rhombohedral K2O in R-3m by HSE06+D3(BJ) → calculated band-gap energy 2.7 eV
monoclinic Al3In2Sc2N7 in Cm by HSE06 hybrid DFT → calculated band-gap energy 3.0 eV